[r2SCAN meta-GGA] Y6SnSe2S3 [C2/m]: reflectance (λ = 450 nm) = 32 %, reflectance (λ = 550 nm) = 34 %, reflectance (λ = 633 nm) = 39 %, reflectance (λ = 650 nm) = 40 %
[HSE06 hybrid DFT] Cu3(TeO3)2F2 [C2/m, No. 12]: largest sphere-integrated Cu moment magnitude = 0.77 μ_B
[r2SCAN+U] MgZnMn2O6 (magnesium zinc manganese oxide) [R3, No. 146]: n-type DOS effective mass = 6.1 m_e, electron effective density of states (Nc) at 300 K = 3.8e+20 cm⁻³, energy separation to the next conduction band of the same spin = 0.18 eV, spin splitting between the conduction band edges = 0.70 eV, hole effective mass mh* = 3.9 m_e, density of states effective mass of holes = 7.8 m_e
[r2SCAN meta-GGA] La2Ni4GaGe3 (lanthanum nickel gallium germanide) [P-4m2, No. 115]: Ga 4s electron count per atom (filled states) = 1.2, normalized first moment of the occupied Ga 4s projected density of states about EF = -6.50 eV, Ga 4p electron count per atom (filled states) = 2.2, normalized first moment of the occupied Ga 4p projected density of states about EF = -3.28 eV, Ge 4s electron count per atom (filled states) = 1.4, normalized first moment of the occupied Ge 4s projected density of states about EF = -8.89 eV